Simulation summary

Compound & Space group & Theory & Result \\
\hline
Sr4BiO7 & P21 & HSE06 hybrid DFT & calculated band gap 2.4 eV \\
intermetallic SrPdAl4 & Pmma & r2SCAN meta-GGA & spin polarisation of the current, negative for the minority spin 0.00 %; lowest plasma frequency of any direction 2.72 eV; highest plasma frequency of any direction 3.60 eV; resistivity times mean free path 27.8 10⁻¹⁶ Ω m²; resistivity times mean free path, along the best axis 21.6 10⁻¹⁶ Ω m²; resistivity times mean free path, along the worst axis 38.2 10⁻¹⁶ Ω m² \\